Calculated properties

4H-CSi, chlorine on the carbon site (Cl_{C}), 4H polytype, hexagonal (h) C site, charge +3 by r²SCAN -> displacement of Cl from the lattice site 0.01 Å
zinc-blende AsGa (F-43m), chlorine on the arsenic site (Cl_{As}), charge +2 by r²SCAN -> displacement of Cl from the lattice site 0.00 Å
cubic diamond (C), substitutional chlorine atom (Cl_{C}), charge +2, 1 unpaired electron by r²SCAN -> displacement of Cl from the lattice site 0.14 Å